First-principles data

Task: estimate the HSE06 hybrid DFT result for MoPd3 in R-3m.
Answer: enthalpy of formation -0.1 eV per atom

Task: estimate the WC result for Ti4PbSiN2 in P2/m.
Answer: enthalpy of formation -1.2 eV per atom

Task: estimate the BEEF-vdW result for PbMg5S4Se2 in No. 156.
Answer: enthalpy of formation -1.3 eV per atom

Task: estimate the DFT (PBEsol) result for In3AlN2Sb2 in No. 25.
Answer: enthalpy of formation 0.0 eV per atom